Rh6B2Sn3Bi2 (P-62m), neutral boron vacancy (site 2 of 2), supercell of 26 atoms
functional: HSE06 hybrid DFT
density of states within about 0.4 eV of the Fermi level: 0.313 states/eV per atom

TaHf3Se8 (P-3m1), neutral tantalum-on-hafnium antisite defect (site 1 of 2), supercell of 36 atoms
functional: optB88-vdW
density of states within about 0.4 eV of the Fermi level: 0.323 states/eV per atom

Zn4Pd5Sc (P4/mmm), (110) surface, thickness t = 6.7 Å
functional: HSE06 hybrid DFT
calculated band gap: 0.00 eV

Ti2WGe2 (P4/mbm), neutral N interstitial, 30-atom cell
functional: DFT-LDA
density of states within about 0.4 eV of the Fermi level: 0.558 states/eV per atom

Mo2V2S5Te3 (P3m1), Sb substituting for Te (site 1 of 3), 1 in 9
functional: PBEsol+DMFT
largest lasting moment of a d shell in the paramagnet: 0.649 μB
largest instantaneous moment of a d shell: 1.925 μB

D019 Ir3W (P63/mmc), indium substitutional on iridium, site fraction 1/18
functional: GGA-PBEsol
density of states within about 0.4 eV of the Fermi level: 0.600 states/eV per atom

Ni4MgSb (F-43m), indium substitutional on magnesium, site fraction 1/4
functional: r2SCAN meta-GGA
density of states within about 0.4 eV of the Fermi level: 0.900 states/eV per atom

scheelite-type VYO4 (I41/a), palladium substitutional on vanadium, site fraction 1/8
functional: r2SCAN+rVV10
net spin moment of the cell: 1 μB
largest spin moment on one atom: 0.309 μB

ZnSnTe2 (P63mc), 2D form, 1L
functional: r2SCAN+D3(BJ)
cleavage energy: 0.30 J/m2

InLaSe3 (P21/m)
functional: rev-vdW-DF2
remark: doubtful: it includes the strain energy of another functional's geometry
energy of formation: -1.20 eV/atom

NaN3 (R-3m), (10-10) surface, 10.5 Å film
functional: HSE06 hybrid DFT
mean distance to the nearest neighbour: 1.463 Å
distance between the film's outermost nuclei: 9.852 Å
shortest distance between two atoms: 1.146 Å

GaPd3Ca2 (R-3m), tantalum substitutional on calcium, 12.5% Ta doping
functional: GGA-PBEsol
density of states within about 0.4 eV of the Fermi level: 0.509 states/eV per atom

SnTi2N (P63/mmc)
functional: r2SCAN meta-GGA
density of states within about 0.2 eV of the Fermi level: 0.718 states/eV per atom

GaPt2Si (P21/m), (001) surface, thickness t = 18.7 Å
functional: r2SCAN+SOC
surface energy: 1.38 J/m2

InS, 2D form
functional: HSE06 hybrid DFT
electron affinity: 4.23 eV

TaCrC2 (P4/mmm)
functional: DFT-LDA
calculated band gap: 0.00 eV

NbYN2 (P63/mmc)
functional: MS1
remark: doubtful: the gap is so narrow that the bands may be crossed or inverted
calculated smallest direct gap: 0.512 eV

ordered MgAl0.5Ga1.5O4 (Cm)
functional: GGA-PBEsol
volume: 10.1 Å³/atom

Cd2MgSe2Te (P3m1), neutral hydrogen interstitial defect, vs. pure elements, 24 atoms/cell
functional: r2SCAN+rVV10
remark: doubtful: it includes the strain energy of another functional's geometry
defect formation energy: 2.08 eV

HfRb2F6 (P-3m1), (11-20) surface, thickness t = 9.1 Å
functional: N12-SX
electron affinity: 1.81 eV

CaO4Cl2 (Ccce), 2D form, 2 layers thick
functional: r2SCAN+D3(BJ)
remark: doubtful
hole mass (harmonic mean over directions): 5.313 m_e

AlFe5 (P4/mmm), indium substitutional on aluminum, site fraction 1/4
functional: GGA-PBEsol
lattice constant a: 2.838 Å
lattice constant c: 8.494 Å
mean distance from the doped site to its 14 nearest neighbours: 2.704 Å
change in volume per atom: 2.968 %

ordered Hf0.25Zr0.5Ti0.25S2, neutral sulfur vacancy (site 1 of 8) in a sheet, vs. pure elements, 36 atoms/cell
functional: vdW-DF2
remark: doubtful: it includes the strain energy of another functional's geometry
defect formation energy: 2.76 eV

CuHg2GaTe4 (I-4), Mg substituting for Cu, 1 in 5
functional: r2SCAN+D3(BJ)+SOC
remark: doubtful: it includes the strain energy of another functional's geometry
substitution energy: -1.03 eV

CuAgHf2 (P4mm), neutral copper vacancy, vs. pure elements, 32 atoms/cell
functional: SevenNet-l3i5 (machine-learned potential)
defect formation energy: 1.01 eV

CoSe2, (100) film, about 9 Å thick, with Te for the outermost Se
functional: HSE06 hybrid DFT
calculated band gap: 0.00 eV

TiSi (Cmmm), (010) surface, 6.2 Å film
functional: r2SCAN meta-GGA
density of states within about 0.2 eV of the Fermi level: 0.700 states/eV per atom

SrH4N2 (I41/amd), (001) surface, thickness t = 13.6 Å
functional: HSE06 hybrid DFT
distance between the film's outermost nuclei: 12.13 Å
shortest distance between two atoms: 1.020 Å

AlB7P6As2 (P3m1), neutral phosphorus vacancy (site 3 of 6), vs. pure elements, 48 atoms/cell
functional: r2SCAN meta-GGA
defect formation energy: 5.64 eV

Ga3Zn7 (P-1), neutral zinc-on-gallium antisite defect (10-fold site), supercell of 30 atoms, under gallium-rich conditions
functional: HSE06 hybrid DFT
remark: doubtful: it includes the strain energy of another functional's geometry
defect formation energy: -0.20 eV

PdMnSrAs2 (I-4m2)
functional: PBEsol+DMFT
largest lasting moment of a d shell in the paramagnet: 3.334 μB
largest instantaneous moment of a d shell: 3.526 μB

YMg4Ca5 (P4/mmm), (110) surface, thickness t = 8.2 Å
functional: GGA-PBEsol
surface energy: 0.63 J/m2